Calculations on a polar Pca2_1 Hf₀.₅Zr₀.₅O₂(001) slab between the (110) faces of two tungsten electrodes shorted together (8 cation planes thick, ordered alloy, bcc W strained to fit the film, abrupt single-domain model, polarization counted from cubic fluorite, with 1/6 O removed for each outermost cation at its top interface) with TASK on r2SCAN+rVV10 geometries (remark: not checked against measurements) yield an up-minus-down polarization difference in n-type SBH, averaged over both electrodes of -0.06 eV.

Calculations on the Pt(111)/w-Al₀.₆₇Sc₀.₃₃N(0001)/Pt(111) capacitor in short circuit (8 cation planes thick, ordered alloy with zigzag chains of the rarer cation, fcc Pt strained to fit the film, abrupt single-domain model, with 1/3 N added for each outermost cation at its top interface) with RPBE on r2SCAN+rVV10 geometries (remark: not checked against measurements) yield an up-minus-down polarization difference in n-type SBH, averaged over both electrodes of -0.19 eV and an excess energy of the P↑ state over the P↓ state of -0.26 J/m2.